DFT results

GGA-PBE predicts that WHf3Se2Te6 in P3m1 has a density of states within about 0.4 eV of the Fermi level of 0.414 states/eV per atom.

GGA-PBEsol predicts that MoP in P6_3/mmc (+3% uniaxial strain along [1-100]) has an energy relative to the unstrained cell of 10.53 meV/atom and a uniaxial stress, positive in tension of 7.993 GPa.

PET-OMat-S (machine-learned potential) gives FeNiB2 in P2_1/m (+0.8% uniaxial strain along [001]) an energy relative to the unstrained cell of 0.371 meV/atom and a uniaxial stress, positive in tension of 1.893 GPa.

r²SCAN+D3(BJ) gives SiBr4 in P21/c (-1.5% uniaxial strain along [001]) a mean electron effective mass of 0.73 electron masses.

GGA-PBEsol gives FePt2Pd in P4/mmm a net magnetic moment of 1.09 μB per atom.

RPBE gives AgCuAl in Imm2 (at 3 GPa) a calculated band gap of 0.00 eV.

DFT-LDA gives 2H-WSSe (+4.5% shear strain between [1-100] and [11-20]) an energy relative to the unstrained cell of 10.88 meV/atom and a shear stress of 4.232 GPa.

r²SCAN predicts that La4LuSc3O12 in P-1 (+2% uniaxial strain along [001]) has an energy relative to the unstrained cell of 2.834 meV/atom and a uniaxial stress, positive in tension of 3.479 GPa.

GGA-PBE predicts that CuPt-ordered Ga0.5Al0.5As (-2.25% uniaxial strain along [0001]) has a calculated smallest direct gap of 0.801 eV.

GGA-PBEsol predicts that La2In in P6_3/mmc (on the lattice of Gd2In) has a mean distance to the nearest neighbour of 3.172 Å and a mean distance from the La site to its first shell of neighbours of 3.433 Å.

GGA-PBEsol predicts that SbS in P63/mmc has a volume of 21.7 Å³ per atom.

DFT-LDA gives Zr6Al2CO in C2/m (+1.2% biaxial strain in the (001) plane) a density of states within about 0.2 eV of the Fermi level of 0.645 states/eV per atom, an energy relative to the unstrained cell of 4.093 meV/atom and a mean in-plane stress, positive in tension of 3.128 GPa.

r²SCAN gives ordered Ta0.2Nb0.8C in P-6m2 a density of states within about 0.2 eV of the Fermi level of 0.780 states/eV per atom.

MACE-MPA-0 (machine-learned potential) predicts that ZrCo6Ge3Si3 in P-6m2 (+0.8% uniaxial strain along [1-100]) has a volume of 12.8 Å³ per atom.

MACE-MPA-0 (machine-learned potential) gives LaPdInO4 in I4mm a formation energy of -1.89 eV per atom.

GGA-PBEsol predicts that InGa4P3Sb2 in Cm has a density of 5.007 g/cm³, a mean distance to the nearest neighbour of 2.435 Å, a lattice constant a of 13.52 Å, a lattice constant b of 4.095 Å, a lattice constant c of 10.02 Å and a β of the conventional cell of 119.3 °.